Computed values

CaSr$_{2}$I$_{6}$ (space group C2/m, monoclinic) / r2SCAN+D3(BJ) (remark: doubtful) / electron effective mass m*: 0.62 m0
6R-TaS$_{2}$, $\mathrm{I_{S}}$ defect (site 1 of 4), 6.25% I substitution / vdW-DF-C09 (remark: doubtful: the cells may differ in a second way, such as a distortion that only some of them made, so their differences needn't come from the stated change) / electronic density of states near the Fermi level (within about 0.4 eV): 0.567 states/eV per atom
Ga4Al4N5As3 (space group Cm), neutral Al vacancy (next to 2 N), 32-atom cell / r2SCAN / largest host-atom relaxation distance: 0.458 Å
CrCoP$_{2}$ (001) surface (space group P2$_{1}$/m, monoclinic), 17.3 Å thin film / PBEsol / WF: 5.23 eV
MnP-type PtSi, $\mathrm{Zr_{Pt}}$ defect, 12.5% Zr substitution / HSEsol / electronic density of states near the Fermi level (within about 0.4 eV): 0.264 states/eV per atom
Ga$_{2}$La$_{3}$Ge$_{4}$, slab model of the (001) surface, thickness t ≈ 8 Å (ordered-cell indices), Sn substitution at the outermost Ga sites / HSE06 / computed VBM–CBM gap: 0.00 eV
chalcopyrite CuBS$_{2}$, $\mathrm{Ge_{Cu}}$ defect, 1 out of 8 / PBEsol / substitutional energy: 3.70 eV
GeCu$_{2}$O$_{4}$ (space group C2/c, monoclinic) / PBEsol / computed occupied-unoccupied gap: 0.000 eV